Calculated properties

Formula, Symmetry, Method, G_H [GPa], Hill-averaged Young's modulus [GPa], Elastic tensor component C11 [GPa], Elastic tensor component C12 [GPa], Elastic tensor component C13 [GPa], Elastic tensor component C33 [GPa]
HfTiNbN3, P3m1, PET-MAD-S 1.6 (machine-learned potential), 126.6, 320.6, 374.8, 118.8, 176.8, 366.8